First-principles data

crystal, space group, system, method, remark, ⁵³Cr quadrupole coupling constant [MHz]
BN (boron nitride), "F4̄3m, No. 216", "Cr_{B} center, charge -2, spin 5/2, about Td symmetry, nucleus: Cr with 4 N at 1.88 Å, part of the defect and with the most spin", DD-PBE0 on HSE06 geometries, not checked against measurements, 0.00